Calculated properties

According to r2SCAN, Na$_3$GaS$_3$ (space group #14) has an incompressibility of 28 GPa.
According to r2SCAN, CaAuGe (space group #62) has an incompressibility of 76 GPa.
According to r2SCAN, Ni7PdSi8 (space group P-1) has an incompressibility of 178 GPa.
At the r2SCAN level, Sc$_5$Sn$_4$ (space group #62) shows an incompressibility of 70 GPa.
According to r2SCAN, Mn$_{31}$CrN$_{32}$ (space group #139) has an incompressibility of 206 GPa.
At the r2SCAN+rVV10 level, Cd$_5$Se$_4$S (space group #36) shows an incompressibility of 56 GPa.
According to r2SCAN+U+rVV10, NiGeO$_3$ (space group #148) has an incompressibility of 221 GPa.
According to r2SCAN, Hg$_2$CdSeS$_2$ (space group #36) has an incompressibility of 56 GPa.
According to r2SCAN, Hf7RuO16 (space group P1) has an incompressibility of 164 GPa.
At the r2SCAN level, AgMgGaTe$_3$ (space group #8) shows an incompressibility of 42 GPa.
According to r2SCAN, PbLa$_3$Te$_2$ (space group #71) has an incompressibility of 53 GPa.
At the r2SCAN level, CsCl-type ScCo shows an incompressibility of 101 GPa.
At the r2SCAN level, B32 NaIn shows an incompressibility of 28 GPa.
According to r2SCAN+D4, AlHS (space group Pnnm) has an incompressibility of 18 GPa.
According to r2SCAN, V$_2$Os$_3$Al (space group #123) has an incompressibility of 293 GPa.
According to r2SCAN+rVV10, Mg$_2$NCl (magnesium nitride chloride) (space group #166) has an incompressibility of 91 GPa.